Simulation summary

When Ga4ScAlN6 [Cm] (ε_[001] = -1.2%, uniaxial) is calculated with r2SCAN+D3(BJ)-ATM (remark: doubtful), the hole mass (harmonic mean over directions) is 0.783 m_e.
When In2SeS [P-6m2] is calculated with DFT (LDA), the hole mass (harmonic mean over directions) is 0.137 m_e.